DFT results

compound; symmetry; method; reflectivity at 450 nm [%]; reflectivity at 550 nm [%]; reflectivity at 633 nm [%]; reflectivity at 650 nm [%]
Al4Rh5Fe; P4/mmm; r²SCAN; 50; 48; 49; 50